Simulation summary

With SevenNet-0 (machine-learned potential), we obtain for Cd5ZnS4Se2 in Pmm2, No. 25 a formation enthalpy of -0.65 eV atom⁻¹.
Calculations on TiGeN2O in Cc with OFR2 yield a formation enthalpy of -1.28 eV atom⁻¹.
Calculations on In2SSeTe in Cm, No. 8 with DFT-LDA (remark: doubtful: it includes the strain energy of another functional's geometry) yield a formation enthalpy of -0.40 eV atom⁻¹.
With rSCAN, we obtain for Zr3Ti3SiAs2 in P-62m, No. 189 (remark: doubtful: it includes the strain energy of another functional's geometry) a formation enthalpy of -1.07 eV atom⁻¹.
Calculations on ordered Zn0.25Cd0.75ZrBi in I4mm, No. 107 with r2SCAN meta-GGA yield a formation enthalpy of -0.31 eV atom⁻¹.
Calculations on AgBS2 in I-42d with PET-OMat-S+D3(BJ) (machine-learned potential) yield a formation enthalpy of -0.35 eV atom⁻¹.
With HSE06 hybrid DFT, we obtain for CoGaS in Pmn21 a formation enthalpy of -0.23 eV atom⁻¹.
With vdW-DF2, we obtain for ordered Y2Hf0.5Zr0.5P3 in Cmmm, No. 65 a formation enthalpy of -1.51 eV atom⁻¹.
Calculations on ordered LiTlS0.5Te1.5 in C2, No. 5 with mBEEF yield a formation enthalpy of -0.62 eV atom⁻¹.
Calculations on MgAgSn in F-43m with BEEF-vdW (remark: doubtful: it includes the strain energy of another functional's geometry) yield a formation enthalpy of -0.08 eV atom⁻¹.
Calculations on BaBe2Sb2 in I4/mmm, No. 139 with SCAN yield a formation enthalpy of -0.39 eV atom⁻¹.
With WC, we obtain for ordered MgYCuAs1.5P0.5 in Cm, No. 8 (remark: doubtful: it includes the strain energy of another functional's geometry) a formation enthalpy of -0.86 eV atom⁻¹.
Calculations on SrFe2SiP in I4mm, No. 107 with vdW-DF-cx yield a formation enthalpy of -0.67 eV atom⁻¹.
With SOGGA, we obtain for InScO3 in R3c (remark: doubtful: it includes the strain energy of another functional's geometry) a formation enthalpy of -2.57 eV atom⁻¹.
Calculations on LaCo2Ga2 in I4/mmm, No. 139 with r²SCAN+rVV10 yield a formation enthalpy of -0.33 eV atom⁻¹.
Calculations on InGa3AlP5 in Imm2 with DFT (PBEsol) yield a formation enthalpy of -0.39 eV atom⁻¹.
With RPA@r²SCAN, we obtain for AlB2N2P in I-4m2, No. 119 a formation enthalpy of -0.69 eV atom⁻¹.
Calculations on strontium aluminate in P2_1/m, No. 11 with r²SCAN+rVV10 yield a formation enthalpy of -3.33 eV atom⁻¹. As measured, SrAl2O4 (P21) has a formation enthalpy of -2338.9 kJ/mol (298 K).
With DFT-LDA, we obtain for Ge2Si3 in R3m a formation enthalpy of 0.02 eV atom⁻¹.
With PET-OMat-S (machine-learned potential), we obtain for Ta2Si in P63/mmc a formation enthalpy of -0.19 eV atom⁻¹. Measurements on Ta2Si (I4/mcm) find a formation enthalpy of -127 kJ/mol, or -0.438 eV/atom (298 K).
Calculations on RbInBr6 in P1, No. 1 with mBEEF yield a formation enthalpy of -1.12 eV atom⁻¹.
With PET-OMat-S (machine-learned potential), we obtain for LaCuZnGa2 in I-4m2 a formation enthalpy of -0.48 eV atom⁻¹.
With r²SCAN+D4, we obtain for Sr2CdI6 in P-31m, No. 162 a formation enthalpy of -1.75 eV atom⁻¹.
Calculations on MgLaZn2Cd in I-4m2, No. 119 with r2SCAN meta-GGA yield a formation enthalpy of -0.32 eV atom⁻¹.
Calculations on ordered RbCd0.5Zn0.5F3 in Fm-3m, No. 225 with GAM yield a formation enthalpy of -2.60 eV atom⁻¹.
With DFT (PBEsol), we obtain for Ti6RhNi in Pm-3 a formation enthalpy of -0.33 eV atom⁻¹.
Calculations on ordered Cd0.25Zn0.75S in P-4m2, No. 115 with DFT (PBEsol) yield a formation enthalpy of -0.77 eV atom⁻¹.
Calculations on AgAuSn in F-43m, No. 216 with AM05 yield a formation enthalpy of 0.02 eV atom⁻¹.
With DFT (PBEsol), we obtain for Ti6CdCu2 in Fmmm, No. 69 a formation enthalpy of -0.07 eV atom⁻¹.
With revTPSS, we obtain for Ga2Al4Sb3As3 in Pmm2 (remark: doubtful: it includes the strain energy of another functional's geometry) a formation enthalpy of -0.20 eV atom⁻¹.
With SCAN+rVV10, we obtain for TaRhNi in P6_3/mmc, No. 194 a formation enthalpy of -0.45 eV atom⁻¹.
Calculations on Sc2PbSnO6 in R3 with DFT-LDA yield a formation enthalpy of -2.80 eV atom⁻¹.